First-principles data

ωB97M-V//r2SCAN+rVV10 gives the reaction O-TiCl3* + H2O → O-TiCl2(OH)* + HCl (co-reactant's ligand exchange; following O-H* + TiCl4 → O-TiCl3* + HCl; the grafted Ti is bonded to one O and two OH of the surface) on hydroxylated hexagonal La2O3(0001) (10.0 OH nm⁻²) (1.20 nm² supercell) (remark: r2SCAN+rVV10 missed its lab check on barriers; the barrier may be largely the molecule's release from another site) an activation barrier (from the adsorbed state) of 0.90 eV, a transition-state energy (relative to the separated reactants) of -0.01 eV, a reverse barrier (from an intermediate) of 0.84 eV and an overall barrier (largest rise from any state to a later one, desorption included) of 1.42 eV.